First-principles data

At the r2SCAN+rVV10 level, the reaction Si-C + H2 → Si-H + H-C of one molecule with one Si-C bond in a-SiBCN containing 8 at.% H (Si28B24N54C8H10 cell) (mean value for 3 representative bonds) (remark: barely checked against measurements; the glass is a bond-switching model; this glass's gap and easiest reactions may be those of defects; probably about 0.2 eV too low, to judge by coupled cluster on molecules; many such bonds gave no path) shows a relative TS energy ΔETS (w.r.t. the gas-phase reactant and guest-free glass) of 3.03 eV and an activation energy relative to the molecule's lowest-energy state next to the bond of 1.54 eV. At the r2SCAN+rVV10 level, the reaction O-[C3H9Si]* + Ru(EtCp)(dmpd) → O-Ru(EtCp)* + [C3H9Si]dmpd (Ru(EtCp)(dmpd) = (2,4-dimethylpentadienyl)(ethylcyclopentadienyl)ruthenium) at a full inhibitor layer of (dimethylamino)trimethylsilane (bound by SiMe3(NMe2) + H* → SiC3H9* + C2H7N; 0.7 per nm²) on methylated amorphous SiO2 with 2.8 Si-CH3/nm² and 1.4 OH/nm² (model of SiOCH) (lateral cell area: 1.45 nm²) (remark: not checked against measurements; one patch of a glass that a learned potential made; the slab may have a lower form) shows a transition-state energy relative to the separated reactants of 2.53 eV, an activation energy from the adsorbed state of 3.23 eV, an energy change of reaction from isolated reactants to adsorbed products of 1.19 eV and an E(separated products) − E(separated reactants) of 2.95 eV. According to ωB97M-V//r2SCAN+rVV10, the reaction O-H* + HfCl4 → O-HfCl3* + HCl at a full inhibitor layer of butanethiol (bound by BuSH + OH* → C4H9S* + H2O; 3.0 per nm²) on hydroxylated m-ZrO2(-111) with 4.5 bridging OH/nm² (lateral cell area: 1.33 nm²) (remark: not checked against measurements; from a constrained structure, not a true saddle; the products lie above the transition state) has a transition-state energy relative to the separated reactants of -1.52 eV and a ΔETS = ETS(with inhibitor) − ETS(without inhibitor), best site on each surface of 0.89 eV. According to r2SCAN+rVV10, the reaction Ti(NMe2)4 → Ti(NMe2)3* + NMe2* (Ti(NMe2)4 = tetrakis(dimethylamido)titanium) at a full inhibitor layer of acetylacetone (enol) (bound by Hacac → C5H7O2* + ½ H2; 2.5 per nm²), less one molecule per cell, on bare ruthenium(0001) (lateral cell area: 1.57 nm²) (remark: not checked against measurements; from a constrained structure, not a true saddle; the inhibitors move aside, over an unknown barrier) has a transition-state energy relative to the separated reactants of 1.27 eV, an activation energy from the adsorbed state of 2.26 eV and a ΔETS = ETS(with inhibitor) − ETS(without inhibitor), best site on each surface of 4.26 eV. At the r2SCAN+rVV10 level, the reaction [C4H10O3P]H* + Hf(OtBu)4 → [C4H10O3P]Hf(OtBu)3* + tBuOH (Hf(OtBu)4 = tetrakis(tert-butoxo)hafnium) at a full inhibitor layer of butylphosphonic acid (bound by BuPO3H2 → PC4H10O3* + ½ H2; 5.4 per nm²) on bare tungsten(110) (lateral cell area: 1.48 nm²) (remark: not checked against measurements; a lower path may exist; from a constrained structure, not a true saddle) shows a transition-state energy relative to the separated reactants of 5.25 eV and an activation energy from the adsorbed state of 6.13 eV. At the HSE06-D3(BJ)//r2SCAN+rVV10 level, the reaction [C6H13S]* + MoO2Cl2 → Cl* + [C6H13S]MoO2Cl at a full inhibitor layer of hexanethiol (bound by HexSH + OH* → C6H13S* + H2O; 4.5 per nm²) on amorphous Al2O3 surface bearing 7.2 OH groups per nm² (lateral cell area: 1.11 nm²) (remark: not checked against measurements; from a constrained structure, not a true saddle; one patch of a glass that a learned potential made; the slab has a lower form) shows a transition-state energy relative to the separated reactants of -0.30 eV and an activation energy from the adsorbed state of 0.44 eV. According to ωB97M-V//r2SCAN+rVV10, the reaction N-H* + HfCp(NMe2)3 → N-Hf(C5H5)(NMe2)2* + HNMe2 (HfCp(NMe2)3 = (cyclopentadienyl)tris(dimethylamido)hafnium) at a full inhibitor layer of CF3COOH (bound by CF3COOH + NH2* → C2O2F3* + NH3; 3.4 per nm²), less one molecule per cell, on amorphous Si3N4 with 4.3 NH2 and 4.3 NH per nm² (1.16 nm² cell) (remark: not checked against measurements; an unconfirmed saddle; its edge-sharing tetrahedra may be unusually reactive; one patch of a glass that a learned potential made; the slab has a lower form) has a transition-state energy relative to the separated reactants of 0.22 eV, an activation energy from the adsorbed state of 1.33 eV and a ΔETS = ETS(with inhibitor) − ETS(without inhibitor), best site on each surface of 0.76 eV. At the ωB97M-V//r2SCAN+rVV10 level, the reaction O-H* + HfCl4 → O-HfCl3* + HCl at a full inhibitor layer of ethanethiol (bound by EtSH + OH* → C2H5S* + H2O; 3.3 per nm²), less one molecule per cell, on amorphous HfO2 with 6.7 OH per nm² (1.19 nm² cell) (remark: not checked against measurements; one patch of a glass that a learned potential made) shows a transition-state energy relative to the separated reactants of -0.54 eV, an activation energy from the adsorbed state of 1.80 eV, a ΔETS = ETS(with inhibitor) − ETS(without inhibitor), best site on each surface of 1.06 eV and an E(separated products) − E(separated reactants) of -0.53 eV. According to rev-vdW-DF2//r2SCAN+rVV10, the reaction Mo(cht)(CO)3 → Mo(cht)(CO)3* (between the inhibitors; Mo(cht)(CO)3 = tricarbonyl(cycloheptatriene)molybdenum) at a full inhibitor layer of trimethoxy(propyl)silane (bound by Si(nPr)(OMe)3 → SiC5H13O2* + CH2O* + ½ H2; 2.0 per nm²) on bare molybdenum(110) (lateral cell area: 1.54 nm²) (remark: not checked against measurements; the inhibitors move aside, over an unknown barrier; the top may be a constrained point on the way into the layer) has a transition-state energy relative to the separated reactants of 0.49 eV and an activation energy from the adsorbed state of 1.14 eV. According to PBE0-D3(BJ) on r2SCAN+rVV10 geometries, the reaction Si-OH + NH3 → Si-NH2 + H2O of one molecule with one Si-OH bond in OH-containing amorphous SiO2 (OH/Si molar ratio 1/6, cell composition Si36O75H6) (mean value for 3 representative bonds) (remark: barely checked against measurements; the glass is a bond-switching model; probably about 0.2 eV too low, to judge by coupled cluster on molecules) has a relative TS energy ΔETS (w.r.t. the gas-phase reactant and guest-free glass) of 1.26 eV and an activation energy relative to the molecule's lowest-energy state next to the bond of 1.60 eV. According to optB88-vdW//r2SCAN+rVV10, the reaction MoCl5 → MoCl4* + Cl* at a full inhibitor layer of ethanol (bound by EtOH → C2H5O* + ½ H2; 4.7 per nm²) on bare Cu(111) (1.48 nm² cell) (remark: not checked against measurements; an unconfirmed saddle; the inhibitors move aside, over an unknown barrier) has a transition-state energy relative to the separated reactants of -1.86 eV, an activation energy from the adsorbed state of 0.43 eV and a ΔETS = ETS(with inhibitor) − ETS(without inhibitor), best site on each surface of 0.58 eV. At the rev-vdW-DF2//r2SCAN+rVV10 level, the reaction [C5H4N]* + Hf(NMe2)4 → NMe2* + [C5H4N]Hf(NMe2)3* (Hf(NMe2)4 = tetrakis(dimethylamido)hafnium) at a full inhibitor layer of pyridine (bound by pyridine → C5H4N* + ½ H2; 4.5 per nm²), less one molecule per cell, on bare TiN(100) (1.78 nm² cell) (remark: not checked against measurements; from a constrained structure, not a true saddle) shows a transition-state energy relative to the separated reactants of 2.92 eV.